[rev-vdW-DF2] hexagonal WMo3Se8 [P-6m2, #187], (0001)-plane biaxial strain: +1%: energy relative to the unstrained structure = 2.536 meV/atom, average in-plane stress (σ_xx + σ_yy)/2 (tensile > 0) = 2.072 GPa
[MACE-MPA-0 (machine-learned potential)] SnSiO4 [Cmmm], +1.2% biaxial strain in the (010) plane: energy relative to the unstrained structure = 5.966 meV/atom, average in-plane stress (σ_xx + σ_yy)/2 (tensile > 0) = 7.667 GPa
[PBE] α-caesium chloride, +1.5% (001) biaxial strain, out-of-plane dimension fixed: energy relative to the unstrained structure = 1.870 meV/atom, average in-plane stress (σ_xx + σ_yy)/2 (tensile > 0) = 0.530 GPa
[PBE] Y2CdZrO6 [P21/c], -1.5% uniaxial strain along [100]: energy relative to the unstrained structure = 0.451 meV/atom, applied uniaxial stress (σ > 0 for tension) = -0.529 GPa